We ran DFT (LDA) on AgPS in Pnma and found that its formation energy is -0.17 eV/atom.